Simulation summary

compound  case  theory  remark  result
a free-standing (110) film of 6 cation layers cut from rutile (P42/mnm) SnO2  2×1 cell, bare, doped with 2 N for O and 1 O vacancy per 43 Å² cell, dopants in the outermost cation layer  LDA on r²SCAN+rVV10 geometries  the same calculation in r2SCAN+rVV10 missed its lab check  segregation energy from the film's middle (negative if favorable) -1.150 eV per N
amorphous InGaZnO₄ (a-InGaZnO₄)  Zn atom (bonded to 5 O; to 4 O without the defect; 3.17 Å from the defect) at an O vacancy holding one H (charge -1; as H on metal; the missing O was bonded to 2 Ga and 1 Zn; nearest metals Ga at 1.4 Å, Zn at 1.9 Å, Ga at 2.3 Å, Ga at 3.0 Å and Zn at 3.4 Å)  HSE06 on r²SCAN geometries  such values missed their lab check; a learned potential made the glass; it may ionize in a larger cell; metals trap two of the electrons, and in HSE06 such forms are almost never as stable as charge +1  quadrupole coupling C_Q of ⁶⁷Zn 20.9 MHz
RhCl(PF₃)₂* + BH₂* → Rh(PF₃)₂* + BH₂Cl* on Rh(211)  -  rev-vdW-DF2  this method missed its lab check; a bond is so stretched that an adsorbate may be little more than its pieces; the barrier may be far too high, as the path may not begin at the reactant's lowest pose; the path may not begin at the reactant's pose; no saddle, as the path falls straight to the products  energy of the proposed path's top above the separately adsorbed reactants 0.79 eV
gas-phase proton-transfer reaction Ti(NH₂)₂Cl₂ + NH₃ → Ti(NH₂)₃Cl + HCl  -  transition-state theory with Eckart tunneling on CCSD(T)//ωB97X-D3(BJ)  the same calculation in ωB97M-V missed its lab check on rates; its basis overbinds saddles with such heavy atoms, so the barrier is probably too low  log10 of the rate constant in cm³ molecule⁻¹ s⁻¹ (100 °C, high-pressure limit) -21.9; log10 of the rate constant in cm³ molecule⁻¹ s⁻¹ (200 °C, high-pressure limit) -20.1; log10 of the rate constant in cm³ molecule⁻¹ s⁻¹ (300 °C, high-pressure limit) -18.9; log10 of the rate constant in cm³ molecule⁻¹ s⁻¹ (400 °C, high-pressure limit) -18.1